Simulation summary

With r²SCAN, we obtain for the (001) facet of calcium tungsten oxide Ca2WO5 (C2) (top layer O, then Ca, from the bulk band edges) an IP of 5.45 eV.
With r²SCAN with HSE06 band edges, we obtain for the Nb_Lu defect in lutetium niobium oxide LuNbO4 (P2/c) a ZPL (h⁺ capture at q = +1) of 3.05 eV, a lattice relaxation energy for hole capture by the +1 charge state of 0.69 eV, an average vibrational quantum for hole capture by a center of charge +1 of 80 meV, a lower-bound Huang-Rhys factor for capture of a hole by the defect with charge +1 of 8.7, a crossing-point barrier for nonradiative multiphonon hole capture by the center in charge state +1 of 2.01 eV and a luminescence band maximum for radiative capture of a hole by the defect with charge +1 of 2.36 eV.